Simulation summary

compound & symmetry & system & functional & remark & result \\
\hline
monoclinic HfO2 & P21/c & N on O's site next to a vacancy of O, charge -1, on the O site with 4 Hf at 2.14 to 2.25 Å & r²SCAN & - & Bader charge of one O atom 3.1 Å from the defect center -1.35 e; Bader charge of one Hf atom 3.2 Å from the defect center 2.62 e; Bader charge of one O atom 3.3 Å from the defect center -1.31 e; Bader charge of one Hf atom 3.3 Å from the defect center 2.46 e; Bader charge of one O atom 3.9 Å from the defect center -1.37 e; Bader charge of one O atom 4.0 Å from the defect center -1.36 e \\
clean Pt(111) vs. amorphous SiO$_2$ with 4.1 OH/nm² & - & initial uptake of dicarbonyl(cyclopentadienyl)(ethyl)ruthenium with no inhibitor, precursor at 10 Pa & transition-state theory on optB88-vdW//r²SCAN+rVV10 (no better than guessing on published processes) & r2SCAN+rVV10 missed its lab check on sticking probabilities; first steps on ideal surfaces, not a film's selectivity; one patch of a glass that a learned potential made; the slab has a lower form; this approach missed its lab check on selectivity; uptake on Pt(111) may be too high; uptake on SiO2 is rough & log10 of the relative uptake rate on Pt(111) versus SiO$_2$ at 150 °C 3.1; log10 of the relative uptake rate on Pt(111) versus SiO$_2$ at 250 °C 3.5; log10 of the relative uptake rate on Pt(111) versus SiO$_2$ at 350 °C 3.8 \\
hydroxylated α-cristobalite SiO$_2$(101) (single silanols, 4.9 OH/nm²) & - & cell's unreacted O-H bonds (5, held in place) around the step O-HfCl3* + H2S → O-HfCl2(SH)* + HCl (earlier: HfCl4 binds at O-H and loses Cl as HCl), 1.6 nm² cell & PBEsol Born charges & not checked against measurements; the product may have lower forms; rough, from few k-points & total infrared stretching intensity after the reaction step, polarised perpendicular to the surface 153 km/mol \\
($\bar{1}$11) surface of hydroxylated monoclinic ZrO$_2$, 4.5 bridging OH groups per nm², following adsorption of 1.5 HF per nm² & - & removal of one surface atom as H2O(g), 1.33 nm² cell & rev-vdW-DF2//r²SCAN+rVV10 & not checked against measurements; a rebuilt layer, which a real surface needn't reach; an upper bound & lowest-energy removal cost among the sites examined, any ligands taken off the surface 1.10 eV \\
free pair of neutral lithium and strontium atoms & - & lowest electronic state found, spin-unrestricted & scalar-relativistic LDA & unlike r2SCAN's & N↑ − N↓ at 0.8 Å separation 1; N↑ − N↓ at 0.9 Å separation 1; N↑ − N↓ at 1 Å separation 1; N↑ − N↓ at 1.1 Å separation 1; N↑ − N↓ at 1.2 Å separation 1; N↑ − N↓ at 1.3 Å separation 1 \\
the reaction AlH2(iPr-amd)* → AlH(iPr-amd)* + H* on Co(0001) & - & iPr-amd: N,N'-diisopropylacetamidinate & harmonic transition-state theory on optB88-vdW//rev-vdW-DF2 & the same calculation in rev-vdW-DF2 missed its lab check on barriers & log₁₀ of the forward rate constant k$_f$ (s⁻¹) at 200 °C 10.9; log₁₀ of the forward rate constant k$_f$ (s⁻¹) at 300 °C 11.1; log₁₀ of the forward rate constant k$_f$ (s⁻¹) at 400 °C 11.3; log10 γ at 300 °C, γ = reaction probability per gas-surface collision 0.0 \\
N_O in amorphous In-Zn oxide (In:Zn = 1:2) & - & at an O site originally bonded to Zn at 2.00 Å, In at 2.08 Å, Zn at 2.09 Å, In at 2.09 Å, Fermi level at the conduction band minimum, against ½N2 and ½O2 & HISS & a learned potential made the glass; not checked against measurements, and a related check on crystals missed; a single hole may be bound too weakly; one site in one model; may include the glass's own relaxation; includes a lasting rearrangement of the glass & defect formation energy, q = 0 4.73 eV \\
bond-breaking step that turns adsorbed CH$_3$N(CH$_3$)CH$_2$CH$_2$NCH$_3$ into adsorbed CH$_3$N(CH$_3$)CH$_2$CH$_2$NCH$_2$ plus hydrogen adatom on Ni/Si-terminated NiSi(111) & - & - & harmonic transition-state theory on rev-vdW-DF2 & this method missed its lab check on barriers & log₁₀ of the forward rate constant k$_f$ (s⁻¹) at 200 °C 4.9; log₁₀ of the forward rate constant k$_f$ (s⁻¹) at 300 °C 6.2; log₁₀ of the forward rate constant k$_f$ (s⁻¹) at 400 °C 7.1; log10 of the reverse rate constant in s⁻¹ at 300 °C, per site at unit coverages 3.8 \\
amorphous InGaZnO4 (cooled at 270 K/ps) & - & Ga atom (bonded to 4 O at 1.84 to 1.89 Å), defect-free, quenched sample 8 & r²SCAN & such values missed their lab check; a learned potential made the glass & ⁷¹Ga QCC (C_Q) 17.6 MHz; quadrupole asymmetry parameter η 0.15 \\
gaseous VI3 & - & name: vanadium triiodide & r²SCAN-D4//ωB97X-D3(BJ) & not checked against measurements; probably a little low, as the bonds to iodine come out too short & vertical EA 2.63 eV; vertical electron detachment energy of the anion 3.27 eV \\
Al & Fm$\bar{3}$m & unsupported nanowire of diameter 0.45 nm with its axis along [111], made, 7 atoms per repeat, 300 K, current along the wire & PBEsol on rescaled r²SCAN geometries & not checked against measurements & ballistic conductance 2.00 G₀; specific ballistic conductance G$_b$/A 0.951 ×10¹⁵ S/m²; (G$_{bal}$/A)/(G$_{bal}$/A)_bulk 0.644; electrical conductivity normalized to the bulk value for the same constant relaxation time 0.570 \\
Si$_{36}$F$_8$O$_{68}$ model of FSG (SiOF) containing 7 atom % F & - & reaction Si-O + HF → Si-F + H-O of one molecule with one Si-O bond, at one 1.63 Å bond picked as typical, with the attacked Si bonded to 4 O, and the leaving O to 2 Si at an angle of 130° to the bond & PBE0-D3(BJ) on r²SCAN+rVV10 geometries & barely checked against measurements; the glass is a bond-switching model; probably about 0.2 eV too low, to judge by coupled cluster on molecules & energy of the transition state with respect to the separated reactants (free molecule and glass) 1.16 eV; barrier height from the molecule's lowest-energy configuration adjacent to the bond 0.98 eV \\
first transition state in the aqueous cleavage of the Si-N bond of Si(NHSiH3)(OH)2-NHSiH3 (a cluster model of silicon nitride) by water & - & 3 further explicit waters, in pure water, associative path; at this point: Si-O forms and 2 H transfers & B3LYP-D4/C-PCM & - & distance between the central Si and the leaving N 1.776 Å; unsigned wavenumber of the imaginary mode 724 cm⁻¹; forming Si–O bond distance 1.839 Å; forming bond–leaving group bond angle 88 degrees \\
perovskite phase of SrZrO$_3$ & - & (001) film at -3% biaxial strain, space group P21/m, pseudocubic axes a ≤ b & PBEsol on r²SCAN+rVV10 geometries & this method missed its lab check & ion-clamped dielectric constant in the a direction 4.66; ε$_∞$ (E ∥ b) 4.67; ε$_∞$ (E ∥ c) 4.71 \\
the gas-phase dissociation SiCl2(PH3) → SiCl(PH3) + Cl & - & - & PBE0-D3(BJ)//ωB97X-D3(BJ) & not checked against measurements & bond strength (BDE, 0 K) 4.06 eV \\
c-BP & - & tin at the phosphorus position, charge -1 & PBEsol & - & separation between the tin atom and each of its 4 nearest boron atoms 2.16 Å; Sn–B stretching force constant for the 4 nearest B neighbors 10.7 eV/Å² \\
θ-TaN & - & - & r²SCAN & not checked against measurements & a-axis ρ₀λ figure of merit in the constant-mean-free-path approximation 202 ×10⁻¹⁶ Ω m²; c-axis ρ₀λ figure of merit in the constant-mean-free-path approximation 385 ×10⁻¹⁶ Ω m²; product of bulk resistivity and electron mean free path, averaged over current directions, with constant mean free path 240 ×10⁻¹⁶ Ω m² \\
gas-phase reaction AlCl3 + H2S → AlCl2(SH) + HCl & - & - & ωB97M(2)//ωB97M-V & not checked against measurements; the saddle lies below the separated products; the barrier from the reactants' complex may be much higher & ΔH‡ (298 K), one step, relative to separated reactants 17.6 kJ mol⁻¹ \\
clean NiAl(110) & - & Cl atom (bonded to Hf, and to Al of the surface; one of 4 alike) of intact adsorbed HfCl4, coverage 1.08 per nm² & r²SCAN+rVV10 & - & Cl-Hf bond distance 2.45 Å; bond length between adsorbate Cl and surface Al 2.60 Å; vertical distance above the highest heavy atom of the adsorbate-free surface 2.7 Å \\
*HCN → *CH + *N over Ni(111) & - & - & rev-vdW-DF2 & - & stretched C-N bond length in the TS geometry (bond breaking) 1.84 Å; absolute value of the transition-state imaginary frequency, frozen slab 526 cm⁻¹; transition-state net Bader charge of the adsorbate -0.96 e; zero-point energy correction to the forward activation energy -0.04 eV \\
reaction chain-C6* → 2 CCC* on Si-terminated tetragonal MoSi2(112) & - & chain-C6: a chain of bare carbon atoms & r²SCAN+rVV10//rev-vdW-DF2 & the same calculation in rev-vdW-DF2 missed its lab check & activation energy (E$_a$) relative to the adsorbed reactant state 2.80 eV \\
reaction IrClBr$_3$⁺(g) → IrClBr$_2$⁺(g) + Br(g) & - & - & ωB97M-V//ωB97X-D3(BJ) & not checked against measurements; a ground state's spin is unsure & fragmentation energy at 0 K 2.03 eV \\
single Pd atom on free-standing ML 1T-HfS$_2$ with a top-bottom S vacancy pair at the shortest possible separation & - & - & r²SCAN+rVV10 & this method missed its lab check & binding energy at the most stable site, relative to the free atom (positive = bound) 5.39 eV; energy at the penetration transition state, referenced to the free atom -4.01 eV; adsorption energy at the most stable site relative to bulk Pd, negative if more stable than the bulk -0.95 eV; relative energy of the pass-through transition state (zero: Pd atom in its bulk) 0.43 eV; ΔE at the most stable site, relative to an adatom on the defect-free sheet -1.71 eV; E$_{TS}$ for penetration vs. adatom on the pristine sheet -0.34 eV \\
amorphous In-Ga-Zn-O (In:Ga:Zn = 2:1:1) & - & O atom (neighbours Ga at 1.89 Å (which has 5 O), Ga at 1.94 Å (5 O), In at 2.05 Å (6 O)), defect-free, quenched sample 4, 1 eV broadening, energy scale calibrated to ZnO's measured peak & LAK with a full core hole on r²SCAN geometries & not checked against measurements; a learned potential made the glass & σ$_{peak}$ (O K-edge absorption, 1st of 3 peaks) 0.83 Mb; O K-edge XANES peak height (absolute cross section, 2nd of 3 peaks) 0.85 Mb; oxygen K-edge X-ray absorption cross section at peak 3 of 3 0.46 Mb \\